DFT results

DFT-r2SCAN gives the 197Au Mössbauer parameters of intermetallic Mg6AuZn5 in P2/m a quadrupole splitting (Au) of 0.07 mm/s.